According to optB88-vdW//r²SCAN+rVV10, the reaction RuO4 → RuO4* (between the inhibitors) at a full inhibitor layer of 1-hexyne (bound by BuCCH → C6H9* + ½ H2; 6.3 per nm²), less one molecule per cell, on clean Ru(0001) surface (1.57 nm² cell) (remark: not checked against measurements; the top may be a constrained point on the way into the layer) has a saddle-point energy relative to the isolated reactants of -0.63 eV.

According to transition-state theory on rev-vdW-DF2//r²SCAN+rVV10, the reaction O-H* + MoCl5 → O-MoCl4* + HCl at a full inhibitor layer of phenylphosphonic acid (bound by PhPO3H2 + OH* → PC6H6O3* + H2O; 3.6 per nm²), less one molecule per cell, on OH-terminated amorphous Al₂O₃ (7.2 OH nm⁻²) (1.11 nm² cell, gas at 10 Pa) (remark: not checked against measurements; one patch of a glass that a learned potential made; the slab has a lower form; with estimated vibrations) has a log10 of the net rate per site in s⁻¹ at 250 °C, for this reaction in the absence of competing ones of -5.4, a log10 of the net rate per site in s⁻¹ at 400 °C, for this reaction in the absence of competing ones of -4.7 and a log10 of the net rate per site in s⁻¹ at 550 °C, for this reaction in the absence of competing ones of -4.2.

At the r²SCAN+rVV10 level, the reaction 2 C8H17S* → C16H34S* + S* at a full inhibitor layer of 1-octanethiol (bound by OctSH → C8H17S* + ½ H2; 5.6 per nm²) on bare TiN(100) (1.78 nm² cell) shows a QTAIM charge of the reacting Ti atom at the transition state of 1.87 e, a QTAIM charge of the reacting C atom at the transition state of 0.01 e and a QTAIM charge of the reacting S atom at the transition state of -0.78 e.

According to r²SCAN+rVV10, the reaction O-[C3H9Si]* + GaCl3 → O-GaCl2* + [C3H9Si]Cl at a full inhibitor layer of (dimethylamino)trimethylsilane (bound by SiMe3(NMe2) + H* → SiC3H9* + C2H7N; 2.5 per nm²), less one molecule per cell, on OH-terminated amorphous HfO₂ (6.7 OH nm⁻²) (1.19 nm² cell) (remark: not checked against measurements; one patch of a glass that a learned potential made) has a saddle-point energy relative to the isolated reactants of 0.28 eV, a ΔE, separated reactants → adsorbed products of -0.52 eV and a net reaction energy with reactants and products at infinite separation of 0.04 eV.

According to transition-state theory on r²SCAN+rVV10, the reaction O-H* + Mo(MeCp)(CO)2(NO) → O-Mo(CO)2(NO)* + MeCpH (Mo(MeCp)(CO)2(NO) = dicarbonyl(methylcyclopentadienyl)(nitrosyl)molybdenum) at a full inhibitor layer of bis(dimethylamino)dimethylsilane (bound by SiMe2(NMe2)2 + H* → SiC4H12N* + C2H7N; 2.1 per nm²), less one molecule per cell, on OH-terminated amorphous SiO₂ (4.1 OH nm⁻²) (1.45 nm² cell, gas at 10 Pa) (remark: not checked against measurements; a higher saddle may lie on the way; an unconfirmed saddle; one patch of a glass that a learned potential made; the reference layer relaxed to a lower form; the slab has a lower form; with estimated vibrations) has a log10 of the net rate per site in s⁻¹ at 150 °C, for this reaction in the absence of competing ones of -14.2, a log10 of the net rate per site in s⁻¹ at 250 °C, for this reaction in the absence of competing ones of -11.9 and a log10 of the net rate per site in s⁻¹ at 350 °C, for this reaction in the absence of competing ones of -10.3.

At the r²SCAN+rVV10 level, the reaction C4H3S* + H2 → thiophene + H* at a full inhibitor layer of thiophene (bound by thiophene → C4H3S* + ½ H2; 4.7 per nm²) on clean Cu(111) surface (1.48 nm² cell) shows a QTAIM charge of the reacting C atom at the transition state of -0.47 e and a QTAIM charge of the reacting S atom at the transition state of 0.24 e.

At the transition-state theory on optB88-vdW//r²SCAN+rVV10 level, the reaction [C6H6N]* + MoF6 → F* + [C6H6N]MoF5* at a full inhibitor layer of aniline (bound by aniline → C6H6N* + ½ H2; 2.7 per nm²) on bare W(110) (1.48 nm² cell, gas at 10 Pa) (remark: not checked against measurements; an unconfirmed saddle; with estimated vibrations) shows a log10 of the first-order rate constant for reaction of the adsorbed species, in s⁻¹, at 400 °C of 4.9.

At the transition-state theory on rev-vdW-DF2//r²SCAN+rVV10 level, the reaction C2H5O* → C2H5* + O* at a full inhibitor layer of ethanol (bound by EtOH → C2H5O* + ½ H2; 5.9 per nm²) on clean Mo(110) surface (1.54 nm² cell) (remark: r2SCAN+rVV10 missed its lab check on layers' densities and losses; the loss may only thin the layer; the product can fall back, so it assumes a further step that takes 1 s; the products may lie far above their lowest places; the reference surface relaxed to a lower form; the top and products are at different molecules of the layer; with estimated vibrations) shows a log10 of the net rate per site in s⁻¹ at 150 °C, for this reaction in the absence of competing ones of 4.3, a log10 of the net rate per site in s⁻¹ at 250 °C, for this reaction in the absence of competing ones of 6.1, a log10 of the net rate per site in s⁻¹ at 350 °C, for this reaction in the absence of competing ones of 6.2 and a log10 of the net rate per site in s⁻¹ at 450 °C, for this reaction in the absence of competing ones of 5.4.

At the transition-state theory on ωB97M-V//r²SCAN+rVV10 level, the reaction MoH(C5H5)2* + H2 → MoH2(C5H5)2* + H* (with that H on an atom that held the fragment, and then MoC10H12 leaves to the gas) on β-Si3N4(0001) with 6.0 OH and 6.0 NH per nm², carrying the product of O-H* + MoCp2H2 → O-MoH(C5H5)2* + H2 (1.50 nm² cell, gas at 10 Pa) (remark: not checked against measurements; the slab has a lower form) shows an Arrhenius activation energy for reaction from the adsorbed state (250 °C) of 1.53 eV, a log10 of the first-order rate constant for reaction of the adsorbed species, in s⁻¹, at 250 °C of -4.3, a log10 of the rate constant of the reverse reaction in s⁻¹ at 250 °C of -3.6, an E_a for desorption of the gaseous product (Arrhenius, 250 °C) of 0.88 eV, a log10 k in s⁻¹ for the product desorption step at 250 °C of 9.9 and a log10 of the probability of reaction per gas-surface collision at 250 °C of -16.8.

At the transition-state theory on HSE06-D3(BJ)//r²SCAN+rVV10 level, the reaction Ru(tmm)(CO)3 → Ru(tmm)(CO)2* + CO (Ru(tmm)(CO)3 = tricarbonyl(trimethylenemethane)ruthenium) at a full inhibitor layer of aniline (bound by aniline + OH* → C6H6N* + H2O; 4.3 per nm²) on amorphous InGaZnO4 with 6.9 OH per nm² (1.16 nm² cell, gas at 10 Pa) (remark: not checked against measurements; from a constrained structure, not a true saddle; its electronic state is in doubt; one patch of a glass that a learned potential made; the final products' energy is unknown; the slab has a lower form; with estimated vibrations) shows a log10 of the net rate per site in s⁻¹ at 150 °C, for this reaction in the absence of competing ones of -54.4, a log10 of the net rate per site in s⁻¹ at 250 °C, for this reaction in the absence of competing ones of -44.1 and a log10 of the net rate per site in s⁻¹ at 350 °C, for this reaction in the absence of competing ones of -37.1.

At the transition-state theory on HSE06-D3(BJ)//r²SCAN+rVV10 level, the reaction Si-H* + Hf(MeCp)2Me(OMe) → Si-Hf(MeCp)2(OMe)* + CH4 (Hf(MeCp)2Me(OMe) = methoxo(methyl)bis(methylcyclopentadienyl)hafnium) on Si(100)(2×1) saturated with one NH₂/H pair per dimer (all NH₂ on one side of the row) (1.18 nm² cell, gas at 10 Pa) (remark: r2SCAN+rVV10 missed its lab check on sticking probabilities; crowded by its periodic images; with estimated vibrations) shows a log10 of the first-order rate constant for reaction of the adsorbed species, in s⁻¹, at 250 °C of -1.6.

According to rev-vdW-DF2//r²SCAN+rVV10, the reaction Ru(CO)3(dmbd·H)* + H2 → RuH(CO)3(dmbd·H)* + H* (with that H on an atom that held the fragment) on amorphous WO3 with 4.1 OH per nm² (a model of tungsten's native oxide), carrying the product of O-H* + Ru(dmbd)(CO)3 → O-Ru(CO)3(dmbd·H)* (1.46 nm² cell) (remark: not checked against measurements; a product has no bond to the surface, and might desorb; one patch of a glass that a learned potential made; other bonds change too) has a ΔE, separated reactants → adsorbed products of -0.10 eV.